DFT results

formula	case	theory	remark	lower limit of log10 of the uptake rate on oxidised Mo over that on SiO2 at 250 °C	lower limit of log10 of the uptake rate on oxidised Mo over that on SiO2 at 400 °C	lower limit of log10 of the uptake rate on oxidised Mo over that on SiO2 at 550 °C	log10(r_ox-Mo/r_SiO2) upper bound (250 °C)	log10(r_ox-Mo/r_SiO2) upper bound (400 °C)	log10(r_ox-Mo/r_SiO2) upper bound (550 °C)
amorphous MoO3 slab model of molybdenum native oxide with 4.1 OH/nm² compared to an amorphous SiO2 slab with 4.1 OH/nm²	initial uptake of MoCl5 after the inhibitor trimethoxy(propyl)silane (100 Pa; a full layer wherever it stays), p_precursor = 10 Pa	transition-state theory on rev-vdW-DF2//r2SCAN+rVV10 (no better than guessing on published processes)	this method missed its lab check on sticking probabilities; first steps on ideal surfaces, not a film's selectivity; one patch of a glass that a learned potential made; the limits are for a further step that takes 1 s or no time; the slab has a lower form; this approach missed its lab check on selectivity; uptake on SiO2 may be too low; uptake on oxidised Mo is rough	-1.5	-1.1	-0.9	1.9	2.2	2.0